Computed values

Task: estimate the PBEsol result for BaCr2O5 (Pmmn) (+4.5% uniaxial strain along [001], other dimensions held) (remark: doubtful: the result may have an error that comes from the set-up or the analysis).
Answer: largest spin moment on one atom 1.486 μB

Q: What does PBEsol give for monoclinic Mn<sub>3</sub>SO<sub>8</sub> (P2) (remark: not the ground state)?
A: The formation energy is -1.41 eV/atom.

Q: What does PBEsol give for rhombohedral Fe<sub>2</sub>Mn<sub>2</sub>Pd<sub>3</sub> (R3m) (remark: not the ground state)?
A: The density is 9.481 g/cm³, the mean distance to the nearest neighbour is 2.580 Å, the lattice constant a is 2.718 Å, the lattice constant c is 44.41 Å and the mean distance from the Mn site to its 12 nearest neighbours is 2.660 Å.

Q: What does HSE06 give for orthorhombic In<sub>2</sub>Al<sub>2</sub>NAs<sub>3</sub> (Amm2) (strained +2.25% in shear between [100] and [001]) (remark: doubtful: the average over energy may be far from the value at the Fermi level itself, and can even change the other way)?
A: The density of states within about 0.2 eV of the Fermi level is 0.060 states/eV per atom.